{"compound": "hydroxylated α-cristobalite SiO2(101) (single silanols, 4.9 OH/nm²)", "system": "surface O atom (bonded to Si, and to Mo of the adsorbate; 0.1 Å above the adsorbate-free surface's top heavy atom) beside the adsorbed product of the step O-MoOCl3* + H2O → O-MoOCl2(OH)* + HCl (earlier: MoOCl4 binds at O-H and loses Cl as HCl), surface coverage 0.61 nm⁻²", "method": "PBEsol ΔSCF on r2SCAN+rVV10 geometries", "remark": "its lab check passed, but had no case like this; the product may have lower forms", "O 1s binding energy (referenced to the vacuum level of the adsorbate-free surface, calibrated to one measured line) [eV]": 537.44, "EB(O 1s) − EB(substrate O 1s) [eV]": -0.50}
{"compound": "a-HfO2 functionalized with OH at 6.7 groups/nm²", "system": "surface O atom (bonded to 3 Hf, and to In of the adsorbate; 2.5 Å below the adsorbate-free surface's top heavy atom) beside intact adsorbed InMe3, surface coverage 0.84 nm⁻²", "method": "PBEsol ΔSCF on r2SCAN+rVV10 geometries", "remark": "its lab check passed, but had no case like this; one small patch, and a learned potential made the glass", "O 1s binding energy (referenced to the vacuum level of the adsorbate-free surface, calibrated to one measured line) [eV]": 534.51, "EB(O 1s) − EB(substrate O 1s) [eV]": 0.00}
{"compound": "clean α-Al2O3(0001) surface", "system": "O atom (in C2F3O2; bonded to C; accepting an H bond from O) of reacted CF3COOH (split into C2F3O2 (on Al) and H (on O)), surface coverage 0.73 nm⁻²", "method": "HSE06 ΔSCF on r2SCAN+rVV10 geometries", "remark": "its lab check passed, but had no case like this; other products may be lower; less sure, as electrons probably drifted into a level that the hole pulls down", "O 1s binding energy (referenced to the vacuum level of the adsorbate-free surface, calibrated to one measured line) [eV]": 537.39, "EB(O 1s) − EB(substrate O 1s) [eV]": 2.16}
{"compound": "bare a-InGaZnO4 surface", "system": "surface O atom (bonded to 2 Ga, and to Zn of the adsorbate; 0.4 Å below the adsorbate-free surface's top heavy atom) beside intact adsorbed ZnEt2, surface coverage 0.86 nm⁻²", "method": "r2SCAN ΔSCF on r2SCAN+rVV10 geometries", "remark": "its lab check passed, but had no case like this; one small patch, and a learned potential made the glass; at best metastable, as a reacted form is lower", "O 1s binding energy (referenced to the vacuum level of the adsorbate-free surface, calibrated to one measured line) [eV]": 536.49, "EB(O 1s) − EB(substrate O 1s) [eV]": 0.45, "initial-state contribution to the O 1s core-level shift relative to the substrate peak [eV]": 0.31, "O 1s final-state shift vs. the substrate line [eV]": 0.14}